Calculations on BaBr<sub>4</sub>Fe in I4<sub>1</sub>22 with r2SCAN+U+rVV10 yield a Fe–Br nearest-neighbor distance of 2.45 Å and a Ba–Br nearest-neighbor distance of 3.25 Å.

Calculations on Ge<sub>3</sub>La<sub>2</sub>Ni<sub>4</sub>Pd in P-4m2 with r²SCAN yield a Ni–Ge nearest-neighbor distance of 2.38 Å, a Ni–Pd nearest-neighbor distance of 2.49 Å and a La–Ni nearest-neighbor distance of 3.15 Å.

Calculations on Rb4Na2BiSb in P-6m2 with r2SCAN+rVV10 yield a Na–Bi nearest-neighbor distance of 3.31 Å, a Na–Sb nearest-neighbor distance of 3.31 Å, a shortest Rb–Rb distance of 3.78 Å and a Rb–Na nearest-neighbor distance of 3.81 Å.

Calculations on AuBiMg<sub>2</sub> in P4/mmm with r²SCAN yield a Mg–Au nearest-neighbor distance of 2.83 Å and a Mg–Bi nearest-neighbor distance of 3.35 Å.